First-principles data

ZrGe7 in Pmma by DFT-r2SCAN → calculated band gap 0.00 eV
orthorhombic MgVO3 in Imma, no. 74 by r2SCAN+U → density ρ 3.76 g/cc, formation energy ΔE_cp relative to the most competing phases 37 meV per atom